First-principles data

According to r²SCAN, La2SF4 [R-3m] has an isochoric specific heat at 298 K of 0.406 J/(g K).

At the r2SCAN+U level, NiO24P6Ti4 [R-3] shows an isochoric specific heat at 298 K of 0.682 J/(g K).

According to r2SCAN+rVV10, BaAg4Te3 [P4/mmm] has an isochoric specific heat at 298 K of 0.207 J/(g K).

At the r2SCAN+rVV10 level, CsS2V [C2/c] shows an isochoric specific heat at 298 K of 0.359 J/(g K).

At the r2SCAN+U level, AlCrMgO4 spinel [Imma] shows an isochoric specific heat at 298 K of 0.711 J/(g K).

At the r²SCAN level, ussingite (AlHNa2O9Si3) shows an isochoric specific heat at 298 K of 0.824 J/(g K).

At the r2SCAN+rVV10 level, stannous sulfide (SnS) [P2_12_12_1] shows an isochoric specific heat at 298 K of 0.313 J/(g K).

At the r2SCAN+U+rVV10 level, MnSn2(BO3)2 [C2/m] shows an isochoric specific heat at 298 K of 0.460 J/(g K).

According to r2SCAN+rVV10, Ba2P2S6 [P21/c] has an isochoric specific heat at 298 K of 0.407 J/(g K).

According to r²SCAN, Cd3P3Pr [P6_3/mmc] has an isochoric specific heat at 298 K of 0.286 J/(g K).

At the r²SCAN level, dibismuth trisulfate (Bi2(SO4)3) [C2/c] shows an isochoric specific heat at 298 K of 0.396 J/(g K).

According to r²SCAN, silicon(IV) sulfide (SiS2) [Pna2_1] has an isochoric specific heat at 298 K of 0.660 J/(g K).

At the r2SCAN+rVV10 level, Ag2In2S3Se [C2] shows an isochoric specific heat at 298 K of 0.300 J/(g K).

According to r²SCAN, Ba2O5Y2 [C2/m] has an isochoric specific heat at 298 K of 0.364 J/(g K).

According to r²SCAN, AgGaGeO4 [I-4] has an isochoric specific heat at 298 K of 0.421 J/(g K).

At the r²SCAN level, GeHfNi [F-43m] shows an isochoric specific heat at 298 K of 0.225 J/(g K).

According to r²SCAN, Y2CF2 [P-3m1] has an isochoric specific heat at 298 K of 0.467 J/(g K).

According to r2SCAN+rVV10, Cl6Hg3Se2Zr [P2_1/c] has an isochoric specific heat at 298 K of 0.268 J/(g K).

According to r²SCAN, dirubidium carbonate (Rb2CO3) [P2_1/c] has an isochoric specific heat at 298 K of 0.471 J/(g K).

At the r²SCAN level, dipotassium fluorophosphate (K2PO3F) [Pnma] shows an isochoric specific heat at 298 K of 0.749 J/(g K).

According to r2SCAN+rVV10, Ag2CdP2S6 [C2/c] has an isochoric specific heat at 298 K of 0.411 J/(g K).

At the r²SCAN level, chalcopyrite BeP2Sn shows an isochoric specific heat at 298 K of 0.429 J/(g K).

According to r2SCAN+rVV10, LiAgGa2Te4 [I-4] has an isochoric specific heat at 298 K of 0.247 J/(g K).

According to r²SCAN, BeCdP4Sn2 [I-4] has an isochoric specific heat at 298 K of 0.358 J/(g K).